DFT results

DFT-PBEsol run on Cu3Sn (space group Pm-3m) finished: mass density = 9.252 g/cm^3, nearest-neighbor distance averaged over all atoms = 2.698 Å, lattice parameter along the a axis = 3.815 Å, mean distance between the copper site and the 12 closest atoms = 2.698 Å [experiment: Cu3Sn (phase not stated): density = 8.9 g/cm³ (298 K)]